K3PtH5 (space group P4/mbm, no. 127), Fe replacing Pt, 1 in 4 by DFT (r2SCAN) => unit-cell edge length a 7.335 Å, c-axis length 5.734 Å, mean distance between the dopant and its 4 nearest neighbours 1.621 Å, relative change in volume per atom -0.063 %